DFT results

## orthorhombic (Pca2_1) ZrO2(001) ferroelectric capacitor with W(110) electrodes at zero bias, 8 cation planes thick, bcc W strained to fit the film, abrupt single-domain model, polarization counted from cubic fluorite, with 1/2 O removed for each outermost cation at its top interface, polarized toward the top interface
PBEsol with a finer k-mesh on r2SCAN+rVV10 geometries results
remark: not checked against measurements; includes any change in the interface's reconstruction
energy relative to the stoichiometric interface (O2 reference at 0 K, uncorrected): 4.44 eV per O removed